* amorphous In-Ga-Zn-O (In:Ga:Zn = 1:2:1), O atom (bonded to 2 In and 2 Ga; 2.62 Å from the defect) at interstitial H (charge -1; as H on metal; nearest metals Zn at 1.6 Å, In at 1.9 Å, Ga at 2.8 Å, In at 2.9 Å and In at 2.9 Å): r2SCAN meta-GGA (remark: such values missed their lab check; a learned potential made the glass; usually not the lowest form at this charge; the sign means little, as η is near 1) C_Q(¹⁷O) -2.79 MHz, electric field gradient asymmetry parameter 0.98
* low-density amorphous InGaZnO4 (5.24 g/cm³), O atom (bonded to 2 In and 1 Ga; 3.48 Å from the defect) at interstitial H (charge -1; as a hydroxyl; nearest metals Ga at 2.5 Å, In at 2.6 Å, In at 2.9 Å, Ga at 2.9 Å and In at 3.0 Å): LAK on r2SCAN geometries (remark: such values missed their lab check; a learned potential made the glass; metals trap two of the electrons, and in HSE06 such forms are almost never as stable as charge +1; includes a lasting rearrangement of the glass) C_Q(¹⁷O) 4.99 MHz
* amorphous In-Ga mixed oxide with a molar In-to-Ga ratio of 1:2, O atom (bonded to 1 In and 2 Ga; 3.73 Å from the defect) at an O vacancy (charge 0; the missing O was bonded to 2 In and 2 Ga; nearest metals Ga at 1.8 Å, In at 1.8 Å, Ga at 2.2 Å, In at 2.8 Å and Ga at 3.5 Å): HSE06 on r2SCAN geometries (remark: such values missed their lab check; a learned potential made the glass; includes a lasting rearrangement of the glass) C_Q(¹⁷O) 5.84 MHz
* amorphous In-Ga-Zn-O (In:Ga:Zn = 10:1:1), O atom (bonded to 2 In and 1 Ga at 1.92 to 2.23 Å), defect-free, quenched sample 3: LAK on r2SCAN geometries (remark: such values missed their lab check; a learned potential made the glass) C_Q(¹⁷O) 4.84 MHz
* amorphous In-Ga-Zn oxide (In:Ga:Zn = 1:1:4), O atom (bonded to 1 Ga and 3 Zn; 3.08 Å from the defect) at an O vacancy holding one H (charge +1; as H on metal; the missing O was bonded to 1 Ga and 2 Zn; nearest metals Ga at 1.7 Å, Zn at 1.9 Å, Zn at 2.9 Å, Ga at 3.4 Å and Zn at 3.4 Å): HSE06 on r2SCAN geometries (remark: such values missed their lab check; a learned potential made the glass) C_Q(¹⁷O) -3.14 MHz
* amorphous In-Ga-Zn-O (In:Ga:Zn = 4:1:1), O atom (bonded to 4 In; to 3 In without the defect; 2.64 Å from the defect) at interstitial H (charge -1; as H on metal; nearest metals In at 1.9 Å, Zn at 2.0 Å, In at 2.0 Å, Ga at 3.2 Å and In at 3.5 Å): r2SCAN meta-GGA (remark: such values missed their lab check; a learned potential made the glass; usually not the lowest form at this charge) C_Q(¹⁷O) 1.27 MHz, electric field gradient asymmetry parameter 0.68
* amorphous In-Ga mixed oxide with a molar In-to-Ga ratio of 3:1, O atom (neighbours In at 2.17 Å (which has 4 O), In at 2.20 Å (6 O), In at 2.21 Å (5 O), In at 2.42 Å (5 O); 2.63 Å from the defect) at an O vacancy (charge 0; the missing O was bonded to 3 In; nearest metals In at 1.8 Å, In at 2.2 Å, In at 2.3 Å, In at 2.8 Å and Ga at 3.8 Å): r2SCAN meta-GGA (remark: such values missed their lab check; a learned potential made the glass) C_Q(¹⁷O) -3.21 MHz, electric field gradient asymmetry parameter 0.70
* amorphous In-Ga-Zn oxide (In:Ga:Zn = 2:2:1), O atom (bonded to 2 In and 1 Ga at 1.86 to 2.12 Å), defect-free, quenched sample 1: r2SCAN meta-GGA (remark: such values missed their lab check; a learned potential made the glass) C_Q(¹⁷O) 5.52 MHz, electric field gradient asymmetry parameter 0.25
* amorphous In-Ga-Zn-O (In:Ga:Zn = 1:1:2), O atom (bonded to 2 In and 2 Zn; 4.00 Å from the defect) at an O vacancy holding one H (charge +1; as H on metal; the missing O was bonded to 2 Ga and 1 Zn; nearest metals Ga at 1.7 Å, Ga at 1.9 Å, Zn at 2.0 Å, In at 3.2 Å and Zn at 3.4 Å): HSE06 on r2SCAN geometries (remark: such values missed their lab check; a learned potential made the glass) C_Q(¹⁷O) -2.08 MHz
* amorphous In-Ga-Zn-O (In:Ga:Zn = 2:1:3), O atom (neighbours Ga at 1.79 Å (which has 4 O), In at 2.13 Å (5 O), In at 2.17 Å (4 O); 2.68 Å from the defect) at an O vacancy (charge 0; the missing O was bonded to 1 In, 2 Ga and 1 Zn; nearest metals Ga at 1.5 Å, In at 1.9 Å, Zn at 2.0 Å, Ga at 2.4 Å and In at 3.2 Å): HSE06 on r2SCAN geometries (remark: such values missed their lab check; a learned potential made the glass) C_Q(¹⁷O) 5.27 MHz, electric field gradient asymmetry parameter 0.64
* amorphous In-Ga-Zn-O (In:Ga:Zn = 5:1:3), O atom (bonded to 2 In, 1 Ga and 1 Zn at 1.92 to 2.28 Å), defect-free, quenched sample 1: LAK on r2SCAN geometries (remark: such values missed their lab check; a learned potential made the glass) C_Q(¹⁷O) -1.72 MHz
* amorphous In-Ga-Zn oxide (In:Ga:Zn = 1:3:2), O atom (bonded to 1 In and 2 Ga; to 1 In, 2 Ga and 1 Zn without the defect; 2.74 Å from the defect) at interstitial H (charge -1; as H on metal; nearest metals Ga at 1.6 Å, Ga at 2.4 Å, Zn at 2.4 Å, Ga at 2.8 Å and Zn at 2.9 Å): HSE06 on r2SCAN geometries (remark: such values missed their lab check; a learned potential made the glass; usually not the lowest form at this charge; includes a lasting rearrangement of the glass) C_Q(¹⁷O) 4.57 MHz